First-principles data

r2SCAN+rVV10 with HSE06 band edges gives Fm-3m Al(110) on Cmce LaOS(110), fit 2 (remark: this method failed a lab check: a barrier's change between two metals on one substrate) an electron injection barrier of 2.38 eV and a hole injection barrier of 0.136 eV.